Computed values

hexagonal GST, (0001) face, terminated by Te over Sb; r²SCAN+rVV10; outward displacement of the outermost Te atoms relative to the slab centre 0.00 angstrom
brookite (titanium dioxide), (021) face, terminated by 2 O over Ti₂O, from the bulk band edges; hybrid DFT (HSE06); conduction band minimum below the vacuum level 4.53 eV; vs measured: TiO2 (phase not stated): electron affinity = 4.2 eV (approximate, solar cell photoanode)
HgCdTe₂ (mercury cadmium telluride) [P-4m2], Pr at the Hg position (Pr(Hg)), Δμ at the growth limit of lowest defect ΔHf; r²SCAN+rVV10 with HSE06 band edges; energy of formation for net charge +1 with the electron chemical potential at the VBM 0.83 eV; energy of formation for net charge 0 with the electron chemical potential at the VBM 1.55 eV
HgCd₃Te₄ (mercury cadmium telluride) [I-42m], Te self-interstitial (Teᵢ); hybrid DFT (HSE06); (2+/1+) defect level above the top of the valence band 0.27 eV; (2+/1+) defect level below the bottom of the conduction band 0.88 eV; (1+/0) defect level above the top of the valence band 0.31 eV; (1+/0) defect level below the bottom of the conduction band 0.84 eV
Ca₄Ru₂O₉ (calcium ruthenium oxide) [P2₁/c], neutral vacant Ca site (Va(Ca)), 2a position, fractional coordinates 0, 0, 0, calcium-rich environment; DFT (r2SCAN); defect formation enthalpy ΔHf 7.82 eV
HgP2 [P43212], As on P's site, site 8b at 0.02 0.02 0.63, in the growth that favours it most; r²SCAN with HSE06 band edges; formation energy for EF in the middle of the band gap 0.16 eV
LiZn(CO₃)(OH) [Pmn2₁], H self-interstitial (Hᵢ), Δμ at the growth limit of lowest defect ΔHf; r²SCAN with HSE06 band edges; energy of formation for net charge +1 with the electron chemical potential at the VBM -1.56 eV; energy of formation for net charge -1 with the electron chemical potential at the VBM 5.85 eV
Mo3B2 [P4/mbm], (110) surface, ending in B over Mo2B2; DFT (r2SCAN); work function φ 4.98 eV